Calculated properties

formula, space group, system, theory, volume [Å³/atom]
GeSiCSn, "P3m1, No. 156", uniaxially strained by +2.4% along [0001], PBE+D3(BJ), 19.0